First-principles data

Crystal; Functional; Spin Hall conductivity (HSE06) [ħ/e S/cm]; HSE06 spin Hall conductivity with spin polarization parallel to the spin current [ħ/e S/cm]
pyrite-type PdN2; HSE06, intrinsic part, bands filled at 300 K; 5; 0